The recoil ejection of HfF2 from the surface of fluorinated (001) surface of monoclinic HfO2 with 7.6 bridging F per nm² (15.49 eV recoil along the outward surface normal applied to HfF2 as a unit, bridging ligands included, 4 Hf-O and 2 F-Hf surface bonds, Hf 1.13 Å beneath the topmost atom, 1.06 nm² supercell, T = 0 K, single MD trajectory, fragment taken as the kicked atoms with any ligands carried along, less any that detached) was studied in r²SCAN molecular dynamics (remark: may be off, as the trajectory didn't conserve energy well), where its M_frag (atomic spheres) at 15.17 fs equals 0.00 μB, its M_frag (atomic spheres) at 31.34 fs equals 0.00 μB, its M_frag (atomic spheres) at 49.08 fs equals 0.00 μB, its M_frag (atomic spheres) at 70.08 fs equals 0.00 μB, its M_frag (atomic spheres) at 94.08 fs equals 0.00 μB and its M_frag (atomic spheres) at 127.39 fs equals 0.00 μB.
The recoil ejection of AlCl from the surface of (111)-oriented aluminum with 4.8 × 10¹⁴ chlorine atoms/cm² added to its bare surface (kick along the outward normal to the group fragment of 1 Al and 1 Cl as a whole, which has 3 Al-Cl bonds to the surface and whose Al lies 2.08 Å below the highest atom, 0.83 nm² cell at 0 K, one trajectory after a recoil of 6.75 eV, the departing fragment being the kicked atoms with any ligands that hung on them, less any that have broken away) was studied in r²SCAN molecular dynamics, where its M_frag (atomic spheres) at 12.98 fs equals 0.00 μB, its M_frag (atomic spheres) at 25.93 fs equals 0.00 μB, its M_frag (atomic spheres) at 45.68 fs equals 0.00 μB, its M_frag (atomic spheres) at 207.19 fs equals 0.00 μB, its M_frag (atomic spheres) at 225.35 fs equals 0.00 μB and its M_frag (atomic spheres) at 275.06 fs equals 0.00 μB.